Q: What does PBE0-D3(BJ)//ωB97X-D3(BJ) give for gaseous GeH3(OH) (name: hydroxygermane) (remark: not checked against measurements; the ion is at best metastable)?
A: The adiabatic electron affinity is -0.61 eV and the VDE of the anion is 0.76 eV.

Task: estimate the r²SCAN+rVV10 result for the SiF₂ adsorption complex on an isolated two-dimensional MoS₂ single layer (adsorbed without dissociation, 0.72/nm²).
Answer: shortest bond length between an Si atom of the adsorbate and an S atom of the surface 2.74 Å and largest change in Si-F bond length on adsorption 0.012 Å

Q: What does optB88-vdW//r²SCAN+rVV10 give for the reaction HfCp(NMe2)3 → Hf(C5H5)(NMe2)2* + NMe2* (HfCp(NMe2)3 = (cyclopentadienyl)tris(dimethylamido)hafnium) at a full inhibitor layer of butylamine (bound by BuNH2 → C4H10N* + ½ H2; 6.1 per nm²), less one molecule per cell, on bare W(110) (1.48 nm² cell) (remark: not checked against measurements; from a constrained structure, not a true saddle)?
A: The apparent activation energy relative to the separated reactants is 6.64 eV, the E_a from the adsorbed state is 7.59 eV and the transition-state destabilization by the inhibitor (positive if raised), inhibited minus uninhibited surface at their respective best sites is 8.87 eV.

Task: estimate the HISS result for the complex formed by an O monovacancy and Zr on the Hf site in monoclinic hafnium oxide (O site with Hf coordination number 3 and average bond distance 2.08 Å, supercell moment 0 μB for charge +2, 1 μB for charge +1) (remark: the host also self-traps holes; such barriers missed their lab check, and real ones can be far lower).
Answer: classical thermal barrier for hole capture from the 1D configuration-coordinate model, starting charge state +1 1.88 eV and Marcus barrier for valence-band hole capture by the +1 charge state 1.63 eV

Task: estimate the ωB97M-V//r²SCAN+rVV10 result for the reaction Ni* + 2 Cl* + 2 H2(g) → Ni vacancy + NiH2(g) + 2 HCl(g) at a top Ni atom (originally bonded to 5 Cl) on NiCl2(10-14) (1.44 nm² cell) (remark: r2SCAN+rVV10 missed its lab check on which materials etch; another spin state is close in energy).
Answer: energy change of the overall reaction per etched atom 6.29 eV

Q: What does transition-state theory on optB88-vdW//r²SCAN+rVV10 give for the reaction [C4H9S]* + MoOF4 → F* + [C4H9S]MoOF3* at a full inhibitor layer of butanethiol (bound by BuSH → C4H9S* + ½ H2; 5.9 per nm²), less one molecule per cell, on clean (110) surface of molybdenum (A = 1.54 nm², P = 10 Pa) (remark: not checked against measurements; a structure isn't fully relaxed; from a constrained structure, not a true saddle; its electronic state is in doubt; the top may be a constrained point on the way into the layer; with estimated vibrations)?
A: The log10 of the reverse rate constant in s⁻¹ at 400 °C is 0.7 and the log10 of the reaction probability at 400 °C is 0.0.

Q: What does rev-vdW-DF2 give for the reaction cyclo[CH(SiH)CHCHCHCH]* → cyclo[CH(Si)CHCHCHCH]* + H* on Ru/Si-terminated CsCl-type RuSi(110)?
A: The TS Si···H distance (bond cleavage) is 3.31 Å, the imaginary frequency of the transition state (magnitude, rigid slab) is 275 cm-1, the net Bader charge of the adsorbate at the transition state is -0.17 e and the ΔZPE‡ (forward) is -0.10 eV.

Q: What does r²SCAN-D4//PBE0-D3(BJ) give for the gas-phase reaction GaMe3(NCMe) → GaMe3 + MeCN (NCMe: acetonitrile) (remark: this method missed its lab check)?
A: The enthalpy of bond dissociation at 298 K is 44.0 kJ/mol.

Q: What does LAK ΔSCF on r²SCAN geometries give for a hydroxyl's O at interstitial H (charge +1) in amorphous In-Ga-Zn oxide (In:Ga:Zn = 2:1:1) (remark: a learned potential made the glass; without the cell's charged background, about 0.2 eV higher per unit of positive charge; some sites aren't minima in HSE06; some sites include a lasting rearrangement of the glass)?
A: The avg. ΔBE(O 1s) (27 sites, vs. mean O BE of the defect-free film) is 1.76 eV, the E_b(O 1s, lowest of 27 sites) − E_b(O 1s, defect-free film mean) is 1.10 eV, the O 1s core-level binding energy shift relative to the O average in the defect-free film (maximum over 27 sites) is 2.44 eV, the mean O 1s binding-energy shift of the 6 sites coordinated by 2 In and 1 Zn, referenced to the mean for O in the defect-free film is 1.67 eV, the mean O 1s core-level binding-energy shift over the 7 sites bonded to 3 In (relative to the O mean in the defect-free film) is 1.99 eV and the O 1s XPS binding-energy shift from the element's average in the defect-free film (mean over the 4 sites with a bonding environment of 1 In, 1 Ga and 1 Zn) is 1.60 eV.

Task: estimate the CCSD(T)//ωB97X-D3(BJ) result for the gas-phase dissociation Mo(O)MeCl → MoMeCl + O (remark: not checked against measurements; some of this molecule's thresholds have a large triples correction).
Answer: bond dissociation energy at 0 K 6.81 eV

Task: estimate the transition-state theory on optB88-vdW//r²SCAN+rVV10 result for the reaction C3H9Si* + NH3 → C3H11NSi + H* at a full inhibitor layer of (dimethylamino)trimethylsilane (bound by SiMe3(NMe2) + H* → SiC3H9* + C2H7N; 2.8 per nm²) on amorphous SiO2 with 4.1 OH per nm² (1.45 nm² cell, gas at 10 Pa) (remark: r2SCAN+rVV10 missed its lab check on layers' densities and losses; one patch of a glass that a learned potential made; the loss may only thin the layer; the slab has a lower form).
Answer: common logarithm of the net per-site reaction rate in s⁻¹ at 150 °C, competition from other reactions ignored -11.6, common logarithm of the net per-site reaction rate in s⁻¹ at 250 °C, competition from other reactions ignored -9.4, common logarithm of the net per-site reaction rate in s⁻¹ at 350 °C, competition from other reactions ignored -7.9 and common logarithm of the net per-site reaction rate in s⁻¹ at 450 °C, competition from other reactions ignored -6.7

Q: What does HSE06 on r²SCAN geometries give for an O atom (bonded to 2 Ga and 1 Zn; 3.99 Å from the defect) at interstitial H (charge +1; as a hydroxyl; nearest metals Zn at 2.4 Å, Zn at 2.5 Å, Ga at 2.6 Å, In at 2.8 Å and Zn at 2.8 Å) in a-InGaZnO₄ model prepared by cooling at 270 K/ps (remark: such values missed their lab check; a learned potential made the glass; includes a lasting rearrangement of the glass)?
A: The C_Q(¹⁷O) is 5.48 MHz.